Calculations on a neutral Cl vacancy (V_Cl) in CdI2-type MgCl2 (biaxial ε∥ = +1% on (0001), 27 atoms/cell) with PBEsol+D3(BJ) yield a cell spin magnetic moment of 1 Bohr magnetons and a largest atomic spin magnetic moment of 0.043 Bohr magnetons.

With PET-OMat-S+D3(BJ) (machine-learned potential), we obtain for ordered CdAs0.5P1.5 (space group C2, No. 5) an average volume per atom of 23 A^3/atom.